First-principles data

crystal  system  functional  remark  F 1s XPS binding energy referred to the vacuum level of the surface before adsorption and calibrated to a single measured peak [eV]
α-cristobalite SiO2(101) with 4.9 Si-CH3 per nm²  F atom (bonded to Si of the surface) of reacted ClF3 (split into ClF (with no bond to the surface), CH3F (with CH3 from the slab, with no bond to the surface) and F (on Si)), coverage 0.61 per nm²  r2SCAN ΔSCF on r2SCAN+rVV10 geometries  its lab check passed, but had no case like this; other products may be lower  691.83